First-principles data

compound, case, method, remark, result
α-cristobalite SiO2(101) slab with 4.9 single Si–OH groups per square nanometer of surface, "reaction O-ZrCl3* + H → O-ZrCl2* + HCl (ligand's removal by a hydrogen atom; following O-H* + ZrCl4 → O-ZrCl3* + HCl; the grafted Zr is bonded to one O and one OH of the surface), 1.63 nm² cell", r²SCAN+rVV10, no other adsorption site was searched, ZPE correction to the pre-reaction adsorption energy 0.02 eV
Si(100)-(2×1):F with one F on each dimer atom, "etch step F2(g) → F (on a further Si) + F (on its neighbour Si and a further Si), with the surface's Si-Si parted (the first reaction of F2 near the Ge-Si back bond of (*Si)2GeF2; once the site has reacted with 1 F2; Ge in place of the reacting Si atom), 1.18 nm² cell", r²SCAN+rVV10, -, ZPE correction to the adsorption energy before reaction 0.02 eV; ΔZPE of reaction (separated reactants → product) 0.05 eV
bare rutile TiO2(110), "etch step *TiBr + HBr(g) → *TiBr-Br + H (on 1 O) (HBr splitting its H-Br bond; once the site has reacted with 1 HBr), 1.15 nm² cell", r²SCAN+rVV10, sensitive to the slab's thickness, ZPE correction to the adsorption energy before reaction 0.06 eV
"surface-fluorinated α-Al2O3(0001), 10.2 F nm⁻²", "ligand transfer F* + HCl → Cl* + HF, which hands Cl to a top Al atom (originally bonded to 2 O and 2 F), 1.37 nm² cell", r²SCAN+rVV10, the starting site has a lower form, "ZPE correction to the adsorption energy before reaction 0.08 eV; zero-point energy correction to the reaction energy, from separated reactants to separated products 0.04 eV"
Si0.5Ge0.5(100)-2×1 capped with one H per dimer atom, "etch step (*Si)2(*SiH)GeH + Cl2(g) → (*Si)(*SiH)GeHCl + *SiCl (Cl2 breaking the Ge-Si back bond), at a site where one Ge atom starts bonded to H at 1.54, Si at 2.40, Si at 2.41, Si at 2.44 Å, 1.22 nm² cell", r²SCAN+rVV10, one random arrangement of the alloy, ZPE correction to the adsorption energy before reaction 0.02 eV
clean IrO2(110), "etch step NF3(g) → F (on 1 Ir) + NF2 (on 1 Ir) (NF3 breaking its N-F bond), 1.20 nm² cell", r²SCAN+rVV10, -, ZPE correction to the adsorption energy before reaction 0.06 eV
pristine Cu(111) surface, "etch step SF6(g) → F (on 2 Cu) + F (on 3 Cu) + SF4 (on 1 Cu), where the SF4 is held only through its F, with no bond from its S to the surface (SF6 breaking its S-F bond), 0.88 nm² cell", r²SCAN+rVV10, -, ZPE correction to the adsorption energy before reaction 0 eV; ΔZPE of reaction (separated reactants → product) -0.17 eV
pristine Au(111) surface, "etch step CHF3(g) → CHF2 (on 1 Au) + F (on 2 Au) (CHF3 breaking its C-F bond), 1.16 nm² cell", r²SCAN+rVV10, -, ZPE correction to the adsorption energy before reaction 0 eV; ΔZPE of reaction (separated reactants → product) -0.07 eV
β-Si3N4(0001) with 6.0 NH2 and 6.0 NH per nm², "reaction N-H* + SiH2Cl2 → N-SiHCl2* + H2 (first ligand exchange), 1.50 nm² cell", r²SCAN+rVV10, -, ZPE correction to the pre-reaction adsorption energy 0.03 eV
hydroxylated m-ZrO2(-111) with 4.5 bridging OH groups per nm², "reaction OH* + CF3COOH → O2CCF3* + H2O (surface group's replacement), 1.33 nm² cell", r²SCAN+rVV10, a more strongly bound state lies off this path, ZPE correction to the adsorption energy of the unreacted adsorbed state 0.00 eV
otherwise clean GaN(11-20), "reaction H2O(g) + CH3* → OH* + CH4(g) (exchange with a surface group; the molecule's H atom bonds to the surface group's C atom, and the rest of the molecule stays on the surface) at a surface Ga atom, a neighbouring N bears H, 1.14 nm² cell", r²SCAN+rVV10, -, ZPE correction to the pre-reaction adsorption energy 0.12 eV; zero-point energy correction to the reaction energy (separated reactants to separated products) 0.03 eV
(10-10)-oriented AlN functionalized with a single NH2 at every surface Al site and a single H at every surface N site, "reaction N-AlMeCl* + NH2 → N-AlCl(CH2)* + NH3 (hydrogen abstraction by a radical; following N-H* + AlMe2Cl → N-AlMeCl* + CH4; the grafted Al is bonded to one N and one NH2 of the surface), 0.93 nm² cell", r²SCAN+rVV10, no other adsorption site was searched, ZPE correction to the pre-reaction adsorption energy 0.04 eV
otherwise H-covered 4H-SiC(0001) with bilayer steps, "reaction B(CH3)3(g) → B(CH3)2* + CH3* (dissociative adsorption) at two neighbouring atoms of a step's edge (bare C and bare C), 2.62 nm² cell", r²SCAN+rVV10, -, ZPE correction to the adsorption energy of the unreacted adsorbed state 0.00 eV; ΔZPE of reaction (separated reactants → product) 0.08 eV
clean GaAs(001)-β2(2×4), "reaction H2S(g) → SH* + H* (dissociative adsorption) at the two atoms of one dimer (bare As and bare As), the dimer is a top one, 2.55 nm² cell", r²SCAN+rVV10, the adsorbed state is at another site, ZPE correction to the adsorption energy of the unreacted adsorbed state 0.06 eV
Cl-terminated Ge(111), "reaction GeH2(g) + Cl* → GeH2Cl* (insertion in a surface bond) at a surface Ge atom, 1.25 nm² cell", r²SCAN+rVV10, other bonds change too, ZPE correction to the adsorption energy of the unreacted adsorbed state 0.14 eV; ΔZPE of reaction (separated reactants → product) 0.16 eV